Computed values

Hf2WIrO8 (Cmmm), neutral B at an interstitial site (B_{i}), 24-atom cell, chemical potentials of the pure elements by DFT (PBEsol) (remark: doubtful) -> E_form 0.37 eV
TiGe3O8 (P2/m), neutral vacant Ti site (VTi), 48-atom cell, chemical potentials of the pure elements by DFT (PBEsol) (remark: doubtful) -> E_form 15.04 eV